Computed values

1. SiClI₃ adsorbed on Si-terminated t-WSi₂(112): detailed balance with unit sticking on optB88-vdW//rev-vdW-DF2 (remark: the same calculation in rev-vdW-DF2 missed its lab check on binding energies; an adsorbate has partly split) common logarithm of the desorption rate coefficient k_des in s⁻¹ at 200 °C 3.7, common logarithm of the desorption rate coefficient k_des in s⁻¹ at 300 °C 5.9, common logarithm of the desorption rate coefficient k_des in s⁻¹ at 400 °C 7.4
2. low-cristobalite SiO₂ (101) facet terminated by single silanols at 4.9/nm², surface O atom (bonded to Si, and to Ir of the adsorbate; accepting an H bond from O; 0.5 Å below the adsorbate-free surface's top heavy atom) beside the adsorbed product of the step O-H* + Ir(EtCp)(cod) → O-Ir(cod)* + EtCpH (cod = 1,5-cyclooctadiene), coverage 0.61 per nm²: r²SCAN ΔSCF on r²SCAN+rVV10 geometries (remark: its lab check passed, but had no case like this; the product may have lower forms) O 1s binding energy (referenced to the vacuum level of the adsorbate-free surface, calibrated to one measured line) 535.88 eV, O 1s core-level shift with respect to the substrate line -2.09 eV, O 1s XPS shift due to initial-state effects, measured from the substrate's own peak -1.19 eV, ΔBE_final(O 1s) vs. substrate peak -0.90 eV
3. HfZrO4 (P-1), interstitial B, an ordered alloy: r²SCAN with HSE06 band edges (remark: a lower state may be missing) most positive stable charge state 3 e, q_min (lowest stable charge state) -1 e
4. an O vacancy holding two H in amorphous In-Ga-Zn oxide (In:Ga:Zn = 3:1:1), mean over sites: HSE06 (relaxed in HSE06) (remark: a learned potential made the glass; not checked against measurements; a larger cell would probably lower r2SCAN's barrier at most sites) lowest single-step barrier for H₂ formation from two metal-bound H atoms in charge state 0 1.18 eV
5. Ba₃Hg₁₀In intermetallic (Immm), r2SCAN structure, axes a < b < c: LAK specific Sharvin conductance, (001) plane 0.253 ×10¹⁵ S/m², specific Sharvin conductance, (100) plane 0.288 ×10¹⁵ S/m², specific Sharvin conductance, (010) plane 0.215 ×10¹⁵ S/m², specific Sharvin conductance, (110) plane 0.277 ×10¹⁵ S/m², specific Sharvin conductance, (101) plane 0.290 ×10¹⁵ S/m², specific Sharvin conductance, (011) plane 0.229 ×10¹⁵ S/m²
6. InN (P63mc), Sn on N's site at the I2 stacking fault on (0001), charge -1: r2SCAN QTAIM charge of Sn in the site adjacent to the fault plane -0.53 e, nearest-neighbor distance of Sn on the site nearest the fault plane 2.583 Å, Bader charge on Sn in the bulk-like region far from the fault -0.58 e, dNN(Sn) far from the fault 2.584 Å
7. bcc W(110)/C/bcc W(110) junction with 3.5 C atoms per nm², listed from the bottom up, close-packed rows parallel: PBEsol+SOC + Landauer transport (remark: the same calculation in r2SCAN missed its lab check on sharp joins of pure metals; an idealized interface) areal resistance 0.684 fΩ m², average probability of electron reflection 33.8 %, G/A (Landauer) 0.4943 ×10¹⁵ S/m²
8. gaseous SCl3⁺, singlet, cation of: sulfur trichloride: ωB97X-D3(BJ) Hirshfeld charge on S 0.45 e, per-atom Cl Hirshfeld charge 0.18 e